Simulation summary

| Compound | Case | Functional | Remark | Result |
|---|---|---|---|---|
| hydroxylated α-cristobalite SiO2(101) with 4.9 single silanols per nm² | reaction O-SiH2(NEt2)* + O → O-SiH(NEt2)* + OH (hydrogen abstraction by a radical; following O-H* + SiH2(NEt2)2 → O-SiH2(NEt2)* + HNEt2; the grafted Si is bonded to one O of the surface), 1.63 nm² cell | HSE06-D3(BJ)//r2SCAN+rVV10 | not checked against measurements | E_ads before reaction (negative = bound) -0.08 eV; energy of reaction between isolated reactants and isolated products -0.47 eV |
| H-covered Si(110) with one adatom bound to each topmost Si | etch step (*Si)(*SiH)2SiF + H2O(g) → (*Si)(*SiH)SiF(OH) + *SiH2 (H2O breaking the Si-Si chain bond), 1.25 nm² cell | HSE06-D3(BJ)//r2SCAN+rVV10 with a ωB97M-V cluster correction | not checked against measurements | adsorption energy E_ads before reaction (negative = exothermic) -0.21 eV; energy of reaction (infinitely separated reactants to product) -0.07 eV |